Formula & Symmetry & Theory & Number of 2p electrons per oxygen atom in filled states & VBM-referenced center of mass of the occupied O 2p partial DOS [eV] \\
\hline
rhombohedral Li2BiIO6 & R-3 & r2SCAN & 5.1 & -2.66 \\